Simulation summary

compound & case & theory & remark & Bader atomic charge Q of the attacked germanium centre [e] & atoms-in-molecules (AIM) net charge of the leaving sulfur [e] & net atomic charge of the molecule's Cl from Bader analysis [e] & partial charge (Bader) on the transferred H [e] \\
\hline
glassy GeS2 & reaction Ge-S + HCl → Ge-Cl + H-S of one molecule with one Ge-S bond, at one 2.34 Å bond picked for a low transition state, with the attacked Ge bonded to 2 S, and the leaving S to 2 Ge at an angle of 83° to the bond, with the molecule beside it, before it reacts & r²SCAN+rVV10 & a learned potential made the glass & 0.90 & -0.76 & -0.39 & 0.33 \\